Computed values

Formula; Symmetry; Method; Density of electronic states at ε_F [per eV per atom]
cubic Ba3SiO; Pm-3m, no. 221; r²SCAN+rVV10; 0.024
ScPdZn11; C2/m; r²SCAN; 0.36
LaIrGe; Pnma; r²SCAN; 0.53
monoclinic Cr3Nb5Se20; Pm, no. 6; r²SCAN+rVV10; 0.20
tetragonal LaScAg2; P4/mmm, no. 123; r²SCAN; 0.81
LaMg2Sn2; I4/mmm; r²SCAN; 0.47
tetragonal Pt5AlP; P4/mmm, no. 123; r²SCAN; 0.12
monoclinic Rh2Pd3Pt2; C2/m, no. 12; r²SCAN; 1.00
tetragonal CaMg4Pd2; P42/mnm, no. 136; r²SCAN; 0.43
orthorhombic NiAl2Si; Pnma, no. 62; r²SCAN; 0.23
Ca2AuGe3; Fddd; r²SCAN; 0.15
Hf2GeSb3; P-4m2; r²SCAN; 0.32